DFT results

formula  symmetry  case  measured  method  remark  result
NiAl₅  P3̄m1, No. 164  -  -  PET-OMat-S (machine-learned potential)  without LO-TO splitting  highest-frequency Γ mode without LO–TO splitting 331 cm^-1
HfFeIrTl  F4̄3m, No. 216  -  -  DFT-PBEsol  -  theoretical VBM–CBM gap 0.00 eV
Sc₂RuNi  P4/mmm, No. 123  under 20 GPa  -  DFT-HSE06  -  lowest q = 0 optical phonon frequency ν_opt (minus sign if imaginary) 170.2 cm^-1
MgIn₂GeN₄  I4̄2m, No. 121  -1.5% (100) biaxial strain  -  DFT-HSE06  -  c lattice constant 9.125 angstrom; density 5.960 g/cc; average nearest-neighbor distance 1.964 angstrom; shortest Ge–X distance (X in the first shell) 1.868 angstrom; maximum first-shell bond length around germanium 1.868 angstrom; out-of-plane strain normal to (100) 1.636 %
ZnAlGaSe₃Te  P1, No. 1  -  -  DFT (LDA)  -  enthalpy of formation -0.64 eV per atom
Ba2Sn3PbO6  P1  -  -  MACE-MPA-0 (machine-learned potential)  -  arithmetic mean of the Voigt and Reuss shear moduli 14.31 GPa; isotropic Young's modulus in the Voigt–Reuss–Hill (VRH) scheme 36.70 GPa; highest zone-center phonon frequency of the computed cell 525.8 cm^-1; mixing energy relative to BaSn₂O₃ and BaPb₂O₃ in the C2/c structure -8.753 meV per atom; Poisson's ratio (Hill) 0.282; polycrystalline longitudinal sound velocity 2.867 km/s
B₅N₂P₂As  Imm2, No. 44  -  -  r²SCAN+D4  -  mean atomic volume 9.5 Å³/atom
SrAuAs  P6̄m2, No. 187  constrained to the SrAuP lattice  -  BEEF-vdW  -  DOS near E_F (about ±0.2 eV) 0.178 states/eV per atom
Zr₂CrAu  Fm3̄m, No. 225  -  -  DFT-r2SCAN  doubtful: a missing or small moment may come from starting with too little spin, or none; without LO-TO splitting  highest-frequency Γ mode without LO–TO splitting 194 cm^-1
CsMg₄PAs₂  P4/mmm, No. 123  -  -  vdW-DF3-opt1  without LO-TO splitting  highest-frequency Γ mode without LO–TO splitting 319 cm^-1
GeSi₉  R3m, No. 160  -  -  rev-vdW-DF2  -  theoretical smallest valence-to-conduction band gap at the same k-point 1.406 eV
rhombohedral Ni₃S₂  -  -  -  DFT-HSE06  -  DOS near E_F (about ±0.2 eV) 0.310 states/eV per atom
CaCo₃SnGe  P6̄m2, No. 187  constrained to the CaRh₃SnGe lattice  -  DFT-r2SCAN  doubtful; without LO-TO splitting  highest-frequency Γ mode without LO–TO splitting 245 cm^-1
ZrWAlC  P-3m1  -  -  BEEF-vdW  -  DOS near E_F (about ±0.2 eV) 0.369 states/eV per atom
LiIn2SbTe2  I-4m2  +1.5% biaxial strain in the (110) plane  -  DFT-HSE06  -  theoretical VBM–CBM gap 1.04 eV
MoPt₂  I4/mmm, No. 139  constrained to the TaPt₂ lattice  -  DFT-PBEsol  without LO-TO splitting  highest-frequency Γ mode without LO–TO splitting 152 cm^-1
LuCo₂B₂  Fddd, No. 70  -  -  SevenNet-l3i5 (machine-learned potential)  -  lowest q = 0 optical phonon frequency ν_opt (minus sign if imaginary) 81.70 cm^-1
CaGeC  P4/nmm, No. 129  -  -  HISS  -  DOS near E_F (about ±0.2 eV) 0.152 states/eV per atom
LaMo₂Ge₂C  P4/mmm, No. 123  -  -  r²SCAN+SOC  -  mean atomic volume 17.0 Å³/atom
Sn3SeS5  P3m1  +0.75% biaxial strain in the (0001) plane  -  evGW0@r²SCAN  -  theoretical VBM–CBM gap 1.93 eV
Y₃PdAg₂  P4/mmm, No. 123  -  -  mBEEF  -  mean atomic volume 23.2 Å³/atom
Mg2ZnO3  Immm  +2.4% shear strain between [010] and [100]  -  HSE06+BSE  -  refractive index at λ = 589 nm from the Bethe–Salpeter equation 1.962
β-Sn  I41/amd  -3.6% uniaxial strain along [100], other dimensions held  unstrained Sn (β (white tin), I41/amd): resistivity = 11 μΩ cm (273 K)  DFT-PBEsol  -  ρ(300 K) 8.7 μΩ cm
MgTiN₂  R3̄m, No. 166  -  -  MS1  -  mean atomic volume 9.8 Å³/atom